First-principles data

formula; space group; system; method; remark; formation energy [eV]
hexagonal TiPdGe; No. 187; neutral Ti-on-Pd antisite defect, 36-atom supercell, referenced to the pure elements; revTPSS; doubtful: it includes the strain energy of another functional's geometry; 1.19
monoclinic ScInGa2N4; No. 12; neutral Ga-on-Sc antisite defect, 32-atom supercell, referenced to the pure elements; r2SCAN meta-GGA; -; 4.00
tetragonal YRhAu2; No. 123; neutral interstitial Ar atom, 32-atom supercell, referenced to the pure elements; HSE06 hybrid DFT; doubtful: it includes the strain energy of another functional's geometry; 7.37
tetragonal ScPt9Sn2; No. 123; neutral Pt monovacancy (site 3 of 4), 24-atom supercell, referenced to the pure elements; HSE06 hybrid DFT; doubtful: it includes the strain energy of another functional's geometry; 1.35
trigonal Ge6SSe3Te2; No. 156; neutral S-on-Se antisite defect (site 2 of 3), 36-atom supercell, referenced to the pure elements; DFT (PBEsol); -; -0.02
tetragonal Ti3B2; No. 127; neutral interstitial C atom, 30-atom supercell, B-rich conditions; SevenNet-l3i5 (machine-learned potential); -; -0.48
tetragonal Ba3Rh2O7; No. 139; neutral Ba monovacancy (12-fold site), 24-atom supercell, referenced to the pure elements; SevenNet-0 (machine-learned potential); -; 6.66
seligmannite (CuPbAsS3); -; neutral As monovacancy (site 2 of 2), 24-atom supercell, referenced to the pure elements; SCAN+rVV10; doubtful: it includes the strain energy of another functional's geometry; 2.72
hexagonal W3MoS6Se2; No. 187; neutral W-on-Se antisite defect, 36-atom supercell, referenced to the pure elements; r2SCAN+rVV10; -; 5.84
monoclinic Y4Se5Te; No. 12; neutral interstitial F atom, 30-atom supercell, referenced to the pure elements; DFT (PBEsol); -; -2.55
hexagonal Zr4C2SbS; No. 187; neutral Zr monovacancy (site 2 of 2), 32-atom supercell, referenced to the pure elements; DFT (PBEsol); -; 4.50
orthorhombic La2CN3Cl; No. 65; neutral C self-interstitial, 28-atom supercell, referenced to the pure elements; DFT-LDA; doubtful: it includes the strain energy of another functional's geometry; 2.15
SbTeCl; P3m1; neutral Te-on-Cl antisite, 27-atom cell, from the pure elements; vdW-DF-C09; doubtful: it includes the strain energy of another functional's geometry; 1.91
Al5PSb4; I-4; neutral Sb-on-Al antisite (next to 4 Sb), 40-atom cell, from the pure elements; AM05; doubtful: it includes the strain energy of another functional's geometry; 1.72
monoclinic ZrSnPtS6; No. 8; neutral Sn monovacancy, 36-atom supercell, referenced to the pure elements; HSE06 hybrid DFT; doubtful: it includes the strain energy of another functional's geometry; 3.88
monoclinic GaSi3C3N; No. 6; neutral C monovacancy (site 3 of 3), 32-atom supercell, referenced to the pure elements; HSE06 hybrid DFT; doubtful: it includes the strain energy of another functional's geometry; 5.24
rhombohedral Pt2BiSe3; No. 166; neutral Bi monovacancy, 48-atom supercell, referenced to the pure elements; GAM; doubtful: it includes the strain energy of another functional's geometry; -1.05
monoclinic CaAg6Al6; No. 12; neutral Ca-on-Ag antisite defect (site 1 of 3), 26-atom supercell, referenced to the pure elements; DFT-LDA; doubtful: it includes the strain energy of another functional's geometry; -1.40
tetragonal Ca2Au3InGa4; No. 115; neutral Ca-on-Au antisite defect (5-fold site), 30-atom supercell, referenced to the pure elements; HSE06 hybrid DFT; doubtful: it includes the strain energy of another functional's geometry; 2.34
tetragonal Ca2Au3Zn4Sn; No. 115; neutral interstitial B atom, 30-atom supercell, referenced to the pure elements; BEEF-vdW; doubtful: it includes the strain energy of another functional's geometry; 2.17
Y2ScZn; P4mm; neutral C interstitial, 32-atom cell, from the pure elements; HSE06 hybrid DFT; doubtful: it includes the strain energy of another functional's geometry; -1.32
tetragonal Ti3AuAl2; No. 123; neutral Al-on-Au antisite defect, 24-atom supercell, referenced to the pure elements; PET-MAD-S 1.6 (machine-learned potential); -; -0.45
hexagonal LaNi6Si4; No. 187; neutral Ni monovacancy (12-fold site), 33-atom supercell, referenced to the pure elements; MACE-MPA-0 (machine-learned potential); -; 1.32
Hg2ZnSTe2; Cm; neutral S vacancy (next to 1 Hg and 3 Zn), 36-atom cell, from the pure elements; DFT-LDA; doubtful: it includes the strain energy of another functional's geometry; 2.03
MgLa2GeO6; R-3; neutral O vacancy, 30-atom cell, from the pure elements; DFT (PBEsol); -; 5.14
Ti3Fe8Al; P3m1; neutral Ti vacancy (next to 12 Fe and 4 Ti), 36-atom cell, from the pure elements; r2SCAN meta-GGA; doubtful; 4.12
tetragonal SrCuGaSi2; No. 119; neutral Ga monovacancy, 25-atom supercell, referenced to the pure elements; DFT (PBEsol); -; 0.63
hexagonal strontium oxide chloride; No. 186; neutral Cl monovacancy (4-fold site), 44-atom supercell, referenced to the pure elements; r2SCAN+D4; -; 5.03
MgRh2NiN; P4/mmm; neutral Ni vacancy, 30-atom cell, from the pure elements; SOGGA11; doubtful: it includes the strain energy of another functional's geometry; 0.96
orthorhombic Ta6Mo5Co; No. 71; neutral interstitial C atom, 24-atom supercell, referenced to the pure elements; r2SCAN meta-GGA; -; -0.03
YLuSc2O6; R3; neutral Sc vacancy (site 2 of 2), 40-atom cell, from the pure elements; r2SCAN+D3(BJ); -; 14.46
Ca6Sn2O; P-3m1; neutral He interstitial, 27-atom cell, from the pure elements; TPSS; doubtful: it includes the strain energy of another functional's geometry; 1.66